α-cristobalite SiO2(101) with 4.9 single silanols per nm², C atom (bonded to 3 H and C; 2.3 Å above the adsorbate-free surface's top heavy atom) of intact adsorbed InEt3, coverage 0.61 per nm² | HSE06 ΔSCF on r2SCAN+rVV10 geometries (remark: not checked against measurements) | core-level C 1s binding-energy shift (relative to C bonded to 3 H and C in gaseous InEt3) -0.28 eV